Simulation summary

compound; case; functional; remark; lowest harmonic frequency in the band [cm^-1]; harmonic frequency ω of the band's highest-frequency mode [cm^-1]; harmonic frequency (E ⊥ surface) [cm^-1]; harmonic wavenumber for an electric field parallel to the surface [cm^-1]
α-cristobalite SiO2(101) with 4.9 single silanols per nm²; "band of the bend of OH bonded to Si (mixed with the Si-O stretch of OH bonded to Si; motion of the slab's own bonds; 5 modes per cell) at the reacting site after the step O-SiMe3* + Si2Cl6 → O-Si(SiCl3)Cl2* + SiMe3Cl (earlier: SiMe3(NMe2) binds at O-H and loses NMe2 as HNMe2; SiCl3 = trichlorosilyl), 1.6 nm² cell"; r2SCAN+rVV10; "such values missed their lab check in r2SCAN+rVV10; the product may have lower forms"; 850; 902; 898; 866